Computed values

- MgZnSi2O6 (R3), -3.6% uniaxial strain along [11-20], other dimensions held: GGA-PBEsol electron band mass 0.41 m₀
- InGaTe2 (P-6m2): DFT-LDA mean atomic volume 31 A^3/atom
- Pb4S3Se (R-3m), -1.6% uniaxial strain along [0001]: PET-MAD-S 1.6 (machine-learned potential) (remark: without LO-TO splitting) highest optical phonon frequency at Γ 236 cm⁻¹
- Pb2SnZr3O9 (P4/mmm): GGA-PBE formation energy from the elements -2.4 eV/atom
- Mn3SiO5 (C2/m): PBE+U total magnetic moment per atom 0.0 Bohr magnetons per atom
- Hf4Zr2CN5 (Cm): MACE-MPA-0 (machine-learned potential) min. optical phonon freq. at Γ (imag. as negative) 89.57 cm⁻¹
- Hf (hafnium metal) (Fm-3m): optB88-vdW density of states N(E) averaged over approximately E_F ± 0.2 eV 1.481 states/eV per atom, average Fermi velocity 4.718 10⁵ m/s
- Fe2PBr (R-3m): r²SCAN calculated VBM–CBM gap 0.0 eV